- orthorhombic ZnZr₃N (space group Cmcm): r2SCAN surface energy of the most stable facet and termination 1.80 J m⁻², electron work function for the energetically most favorable surface orientation and termination 3.71 eV
- triclinic RhFeSb₄ (space group P1̄): r2SCAN formation energy -0.21 eV atom⁻¹
- orthorhombic VBiSrO₅ (space group Pbca), element: Li: r2SCAN+U mean lithium binding energy at interstitial sites 0.53 eV, V_avg for Li intercalation 0.53 V, volume expansion upon Li insertion 0.9 %, E_hull of the Li-filled phase (that phase excluded from the hull) 36 meV per atom
- Sr3Rh8B6 (space group Fmmm): r2SCAN B_0 174 GPa
- orthorhombic CuPr₃Si₃ (space group Imm2), (001) face: PBEsol specific surface energy 0.75 J m⁻²
- hexagonal Pd₅Ca (space group P6/mmm): r2SCAN total magnetic moment per atom 0.00 Bohr magnetons per atom
- triclinic AgRb₂AsS₄ (space group P1̄): r2SCAN total magnetic moment per atom 0.00 Bohr magnetons per atom
- CoAl4 (space group Cmmm): r2SCAN root-mean-square Fermi speed ⟨v_F²⟩^(1/2) 7.83 10⁵ m/s, unscreened plasma frequency along a 5.84 eV, plasma frequency for light polarized along b 3.62 eV, plasma frequency for light polarized along c 4.31 eV
- orthorhombic VMgLiO₄ (space group Cmcm): r2SCAN formation energy -2.73 eV atom⁻¹
- monoclinic Mo₂Mg₄O₉ (space group C2/c): r2SCAN+U largest atom-resolved magnetic moment 0.49 μB, magnetization 0.15 T, FM stabilisation energy against the most favourable competing order 1 meV per magnetic atom
- hexagonal Pb₃BaO₄ (space group P6̄2c): DD-r2SCANH with spin-orbit coupling calculated band gap E_g 3.44 eV
- orthorhombic HgGeS (space group Pmmn), (011) face: r2SCAN+rVV10 specific surface energy 0.28 J m⁻²